1. wurtzite AlN (space group P6₃mc), zirconium–sulfur defect pair (Zr_Al–S_N), charge 0, spin 1, about C3v symmetry, nucleus: Al with 4 N at 1.87 to 1.96 Å, 2.76 Å from the atom with the most spin, mean of 3 alike: DD-PBE0 on HSE06 geometries quadrupole coupling eQVzz/h of ²⁷Al -4.07 MHz, net spin on the atom (in its Voronoi cell) 0.049 electrons